Computed values

[r²SCAN] a-InGaZnO₄ (cooling rate 270 K/ps), In atom (bonded to 6 O; 3.75 Å from the defect) at an O vacancy (charge 0; the missing O was bonded to 2 In and 1 Ga; nearest metals In at 1.7 Å, In at 1.8 Å, Ga at 2.4 Å, Ga at 3.5 Å and In at 3.7 Å) (remark: not checked against measurements; a learned potential made the glass; includes a lasting rearrangement of the glass; with the core hole its sign may differ): initial-state In 1s core-level binding energy shift relative to the In average in the defect-free film = 0.21 eV, In 1s binding energy shift in the initial-state approximation, relative to the same atom without the defect = 0.05 eV
[r²SCAN] amorphous In-Ga oxide (In:Ga = 2:1), In atom (neighbours O at 2.07, 2.08, 2.19, 2.20 and 2.24 Å; nearest metal Ga at 3.28 Å; 2.59 Å from the defect) at an O vacancy (charge +2; the missing O was bonded to 2 In and 1 Ga; nearest metals Ga at 1.8 Å, In at 2.5 Å, In at 2.6 Å, In at 2.9 Å and In at 3.4 Å) (remark: not checked against measurements; a learned potential made the glass; includes a lasting rearrangement of the glass; without the cell's charged background, about 0.2 eV higher per unit of positive charge; with the core hole its sign may differ): initial-state In 1s core-level binding energy shift relative to the In average in the defect-free film = 0.50 eV, In 1s binding energy shift in the initial-state approximation, relative to the same atom without the defect = 0.53 eV
[r²SCAN] amorphous phase of In-Ga-Zn-O with 4:1:1 cation stoichiometry, In atom (bonded to 6 O; 2.16 Å from the defect) at an O vacancy (charge +2; the missing O was bonded to 2 In and 1 Ga; nearest metals In at 2.1 Å, In at 2.2 Å, Ga at 2.2 Å, In at 3.2 Å and In at 3.9 Å) (remark: not checked against measurements; a learned potential made the glass; without the cell's charged background, about 0.2 eV higher per unit of positive charge; with the core hole its sign may differ): initial-state In 1s core-level binding energy shift relative to the In average in the defect-free film = 0.45 eV, In 1s binding energy shift in the initial-state approximation, relative to the same atom without the defect = 0.09 eV
[r²SCAN] amorphous phase of In-Ga-Zn-O with 3:1:1 cation stoichiometry, In atom (bonded to 5 O; 3.83 Å from the defect) at an O vacancy (charge 0; the missing O was bonded to 3 In and 1 Ga; nearest metals In at 2.1 Å, In at 2.1 Å, Ga at 2.2 Å, In at 2.4 Å and In at 2.6 Å) (remark: not checked against measurements; a learned potential made the glass; it may ionize in a larger cell; with the core hole its sign may differ): initial-state In 1s core-level binding energy shift relative to the In average in the defect-free film = 0.25 eV, In 1s binding energy shift in the initial-state approximation, relative to the same atom without the defect = 0.16 eV
[r²SCAN] amorphous phase of In-Ga-Zn-O with 3:2:1 cation stoichiometry, In atom (with a share of the trapped electrons; neighbours O at 2.20, 2.22, 2.23, 2.41 and 2.61 Å; nearest metal Ga at 2.82 Å; 6.3 Å from the defect) at an O vacancy holding one H (charge -1; as H on metal; the missing O was bonded to 3 In and 1 Ga; nearest metals Ga at 2.0 Å, In at 2.3 Å, In at 2.3 Å, In at 2.8 Å and Zn at 3.5 Å) (remark: not checked against measurements; a learned potential made the glass; it may ionize in a larger cell; metals trap two of the electrons, and in HSE06 such forms are almost never as stable as charge +1; includes a lasting rearrangement of the glass; without the cell's charged background, about 0.2 eV higher per unit of positive charge; with the core hole its sign may differ): initial-state In 1s core-level binding energy shift relative to the In average in the defect-free film = 0.01 eV, In 1s binding energy shift in the initial-state approximation, relative to the same atom without the defect = -0.13 eV
[r²SCAN] amorphous phase of In-Ga-Zn-O with 5:1:3 cation stoichiometry, In atom (bonded to 5 O; to 6 O without the defect; 2.33 Å from the defect) at an O vacancy (charge 0; the missing O was bonded to 3 In and 1 Ga; nearest metals In at 2.0 Å, In at 2.1 Å, In at 2.3 Å, Ga at 2.6 Å and In at 3.5 Å) (remark: not checked against measurements; a learned potential made the glass; it may ionize in a larger cell; with the core hole its sign may differ): initial-state In 1s core-level binding energy shift relative to the In average in the defect-free film = 0.38 eV, In 1s binding energy shift in the initial-state approximation, relative to the same atom without the defect = 0.15 eV
[r²SCAN] amorphous indium-zinc oxide (1:1 In:Zn), In atom (bonded to 5 O; 2.91 Å from the defect) at an O vacancy holding two H (charge 0; as two H on metals; the missing O was bonded to 3 In and 1 Zn; nearest metals Zn at 1.9 Å, In at 2.1 Å, In at 2.2 Å, In at 2.7 Å and Zn at 3.2 Å) (remark: not checked against measurements; a learned potential made the glass; with the core hole its sign may differ): initial-state In 1s core-level binding energy shift relative to the In average in the defect-free film = -0.19 eV, In 1s binding energy shift in the initial-state approximation, relative to the same atom without the defect = 0.06 eV
[r²SCAN] In₂O₃ in the amorphous state, In atom (bonded to 6 O; to 5 O without the defect; 3.59 Å from the defect) at an O vacancy (charge 0; the missing O was bonded to 4 In; nearest metals In at 1.6 Å, In at 1.8 Å, In at 2.2 Å, In at 2.5 Å and In at 3.6 Å) (remark: not checked against measurements; a learned potential made the glass; with the core hole its sign may differ): initial-state In 1s core-level binding energy shift relative to the In average in the defect-free film = -0.13 eV, In 1s binding energy shift in the initial-state approximation, relative to the same atom without the defect = -0.27 eV